## Ti2Ag3 (C2/m)
EAM (force field) results
remark: without LO-TO splitting
ω$_{max}$(Γ): 241 cm⁻¹

## CsKBr2 (R-3m), at 3 GPa
SG4 results
remark: without LO-TO splitting
ω$_{max}$(Γ): 147 cm⁻¹

## HfNbN2 (Pmm2)
PBEsol results
remark: without LO-TO splitting
ω$_{max}$(Γ): 551 cm⁻¹

## cubic CsCdCl$_3$, biaxial ε$_∥$ = +1.5%, (001) plane
r2SCAN results
remark: without LO-TO splitting
ω$_{max}$(Γ): 247 cm⁻¹

## ordered InP$_{0.5}$As$_{0.5}$ (R3m), biaxial ε$_∥$ = +2%, (0001) plane
r2SCAN results
remark: without LO-TO splitting
ω$_{max}$(Γ): 319 cm⁻¹

## ZrCu$_2$Ga (Fm$\bar{3}$m), uniaxial [111] strain of -2.25%, laterally clamped
SevenNet-0 (machine-learned potential) results
remark: without LO-TO splitting
ω$_{max}$(Γ): 187 cm⁻¹

## NaKAuP (Ama2)
r2SCAN results
remark: without LO-TO splitting
ω$_{max}$(Γ): 331 cm⁻¹

## CaVB$_4$ (P6/mmm)
PBEsol results
remark: without LO-TO splitting
ω$_{max}$(Γ): 838 cm⁻¹

## MoIr$_3$ (P6$_3$/mmc)
r2SCAN results
remark: without LO-TO splitting
ω$_{max}$(Γ): 216 cm⁻¹

## c-Zr$_3$N$_4$, biaxial ε$_∥$ = +1%, (001) plane
PET-OMat-S (machine-learned potential) results
remark: without LO-TO splitting
ω$_{max}$(Γ): 632 cm⁻¹

## Sn3PbSi2 (Imm2)
HSE06 results
remark: without LO-TO splitting
ω$_{max}$(Γ): 332 cm⁻¹

## AlPS$_2$Se$_2$ (C2)
r2SCAN+D3(BJ) results
remark: without LO-TO splitting
ω$_{max}$(Γ): 536 cm⁻¹